DFT results

crystal & space group & system & functional & density of states within about 0.4 eV of the Fermi energy [states/eV per atom] \\
\hline
TiCoNiSi₆ & P3m1, no. 156 & Ru_Co, 1 in 4 & PW91 & 0.333 \\